{"formula": "MgLa2Al", "sg": "P4/mmm", "xc": "MACE-MPA-0 (machine-learned potential)", "formation energy [eV per atom]": -0.25}
{"formula": "Hf3Ni6Zn2Ga", "sg": "Immm", "xc": "r2SCAN+rVV10", "remark": "doubtful: it includes the strain energy of another functional's geometry", "formation energy [eV per atom]": -0.49}
{"formula": "Sr2AuZn", "sg": "R3m", "xc": "LDA", "formation energy [eV per atom]": -0.46}
{"formula": "SiGeS2Se2", "sg": "Imma", "xc": "r2SCAN+D3(BJ)", "formation energy [eV per atom]": -0.51}
{"formula": "ScAgSn", "sg": "Amm2", "xc": "PBEsol", "formation energy [eV per atom]": -0.49}
{"formula": "Ni3Co2Cu", "sg": "P-3m1", "xc": "MS1", "remark": "doubtful: it includes the strain energy of another functional's geometry", "formation energy [eV per atom]": 0.01}
{"formula": "NiCuTe", "sg": "P4/nmm", "xc": "LDA", "remark": "doubtful: it includes the strain energy of another functional's geometry", "formation energy [eV per atom]": 0.01}
{"formula": "ScPt2Zn3", "sg": "P6/mmm", "xc": "vdW-DF-C09", "formation energy [eV per atom]": -0.68}
{"formula": "MgGa2Te4", "sg": "P-42m", "xc": "r2SCAN", "formation energy [eV per atom]": -0.58}
{"formula": "In3PO7", "sg": "R3m", "xc": "PBEsol", "formation energy [eV per atom]": -1.82}
{"formula": "BaPdO3", "sg": "P6_3mc", "xc": "MACE-MPA-0 (machine-learned potential)", "formation energy [eV per atom]": -1.57}
{"formula": "ZrTa2C2", "sg": "Immm", "xc": "r2SCAN", "formation energy [eV per atom]": -0.82}
{"formula": "CaPb2TeO6", "sg": "C2/m", "xc": "PBEsol", "formation energy [eV per atom]": -1.62}
{"formula": "Na2Li2ZrO4", "sg": "C2/m", "xc": "MACE-MPA-0 (machine-learned potential)", "formation energy [eV per atom]": -2.38}
{"formula": "Cd4S3Te", "sg": "P-4m2", "xc": "PBEsol+D3", "formation energy [eV per atom]": -0.58}
{"formula": "C2ZnN2S2", "sg": "P21/c", "xc": "MACE-MPA-0+D3(BJ) (machine-learned potential)", "formation energy [eV per atom]": 0.03}
{"formula": "TiGeO4", "sg": "C2/m", "xc": "r2SCAN", "formation energy [eV per atom]": -2.52}
{"formula": "NbRuIrCu", "sg": "Pmmm", "xc": "mBEEF", "formation energy [eV per atom]": -0.26}
{"formula": "Sc2HfInC", "sg": "P4/mmm", "xc": "MACE-MPA-0 (machine-learned potential)", "formation energy [eV per atom]": -0.63}
{"formula": "LaZrPd2Sb2", "sg": "P-3m1", "xc": "HSE06", "formation energy [eV per atom]": -1.16}
{"formula": "Ti3Ag5", "sg": "Amm2", "xc": "HSE06", "formation energy [eV per atom]": 0.11}
{"formula": "Rh5Pt", "sg": "Cmmm", "xc": "r2SCAN+rVV10", "formation energy [eV per atom]": -0.02}
{"formula": "Ti2Ru3Al", "sg": "P4/mmm", "xc": "optB88-vdW", "remark": "doubtful: it includes the strain energy of another functional's geometry", "formation energy [eV per atom]": -0.78}
{"formula": "V2CP2", "sg": "C2/m", "xc": "rVV10", "formation energy [eV per atom]": -0.38}
{"formula": "InBiS3", "sg": "Cmc2_1", "xc": "r2SCAN+D3(BJ)", "formation energy [eV per atom]": -0.63}
{"formula": "aluminum monoxycarbide (Al2CO)", "sg": "R-3m", "xc": "TPSS", "remark": "doubtful: it includes the strain energy of another functional's geometry", "formation energy [eV per atom]": -1.39}
{"formula": "TaZr3C4", "sg": "Pm-3m", "xc": "PBEsol", "formation energy [eV per atom]": -0.88}
{"formula": "NaLi2VS2Se2", "sg": "Cmm2", "xc": "PBEsol", "formation energy [eV per atom]": -0.98}
{"formula": "In3GaAsSb3", "sg": "Pm", "xc": "r2SCAN", "formation energy [eV per atom]": -0.24}
{"formula": "Sr3Sb2O8", "sg": "R-3m", "xc": "vdW-DF2", "formation energy [eV per atom]": -2.29}
{"formula": "InGa2Sn", "sg": "P4/mmm", "xc": "HSE06", "formation energy [eV per atom]": 0.12}
{"formula": "Zr3TaCN3", "sg": "Amm2", "xc": "HSE06", "remark": "doubtful: it includes the strain energy of another functional's geometry", "formation energy [eV per atom]": -1.48}